Computed values

r2SCAN+rVV10 gives Rb₃Ho₃HfS₈ [R-3m] a hole effective mass in the ab plane of 0.58 m_0 and an effective hole mass along the crystallographic c axis of 11 m_0.